Simulation summary

compound	system	theory	remark	result
tetragonal (P42/nmc) HfO2 with Al on 12.5% of the cation sites and compensating vacancies on 3.12% of the O sites, with the dopants filling adjacent cation planes in turn, normal to the polar phase's a axis	stress-free, Hf28Al4O62 cell	DFT-LDA	not checked against measurements; the tetragonal cell is distorted, and is tetragonal only on average	theoretical band gap (counting any defect levels) 4.3 eV
wurtzite Al0.75Sc0.25N with 2.08% Be on the cation sublattice and 2.08% O on the anion sublattice	stress-free, one quasi-random Al35Sc12BeN47O cell	r²SCAN+rVV10	the same calculation in HSE06 missed its lab check	theoretical band gap (counting any defect levels) 3.9 eV
Gd/Ta co-substituted HfO2 (monoclinic, P21/c) with cation fractions of 12.5% and 12.5%, respectively	stress-free, one quasi-random Hf24Gd4Ta4O64 cell	HSE06 on r²SCAN+rVV10 geometries	not checked against measurements; 4f levels left out	theoretical band gap (counting any defect levels) 5.0 eV
wurtzite ZnO with Ca on 41.7% of the cation sites	stress-free, one quasi-random Zn28Ca20O48 cell	HSE06 hybrid DFT	this method missed its lab check	theoretical band gap (counting any defect levels) 3.4 eV
AlN in the flat-layer P6_3/mmc-type hexagonal structure (planarity imposed), 33.3% of cation sites occupied by Sc	clamped to the wurtzite phase's (0001) plane at -3% biaxial strain, one quasi-random Al32Sc16N48 cell	r²SCAN+rVV10	the same calculation in HSE06 missed its lab check	theoretical band gap (counting any defect levels) 1.9 eV
(100) 180° DW in polar Pca21-phase HfO2	with the tetragonal pattern reversed and the polar layers in register, strained across the polar axis by 0% along a and -1.5% along b	r²SCAN+rVV10	not checked against measurements	theoretical band gap (of a single domain, on the supercell's k-mesh) 5.0 eV; theoretical band gap (with the walls, on the supercell's k-mesh) 4.7 eV; valence band edge relative to a single domain's 0.19 eV; conduction band edge relative to a single domain's -0.08 eV
antipolar Pbca-ZrO2 with 25% of the host cations replaced by titanium	stress-free, one quasi-random Zr24Ti8O64 cell	DFT (PBEsol)	not checked against measurements	theoretical band gap (counting any defect levels) 2.6 eV
layered hexagonal (held flat) AlN with Sc on 41.7% of the cation sites, with the dopants filling whole columns along c	stress-free, Al28Sc20N48 cell	DFT-LDA	the same calculation in HSE06 missed its lab check	theoretical band gap (counting any defect levels) 1.0 eV
HfO2 + 3.12 at.% Sr (cation basis), orthorhombic Pbca, antipolar, with 1.56% of O sites empty to balance the dopant charge	clamped to the polar phase's (001) plane at -2% biaxial strain, in its own lowest orientation, one quasi-random Hf31SrO63 cell	DFT-LDA	not checked against measurements	theoretical band gap (counting any defect levels) 4.0 eV
perovskite CaHfO3	(001) film at -3% biaxial strain, space group P21/m	DFT (PBEsol)	not checked against measurements	theoretical band gap 4.4 eV
wurtzite Al0.75Sc0.25N with Hf on 4.17% of the cation sites and C on 4.17% of the anion sites	stress-free, one quasi-random Al34Sc12Hf2C2N46 cell	HSE06 hybrid DFT	this method missed its lab check	theoretical band gap (counting any defect levels) 3.9 eV
GaN in the flat-layer P6_3/mmc-type hexagonal structure (planarity imposed), 16.7% of cation sites occupied by Lu	clamped to the wurtzite phase's (0001) plane at +3% biaxial strain, one quasi-random Ga40Lu8N48 cell	HSE06 on r²SCAN+rVV10 geometries	this method missed its lab check	theoretical band gap (counting any defect levels) 2.5 eV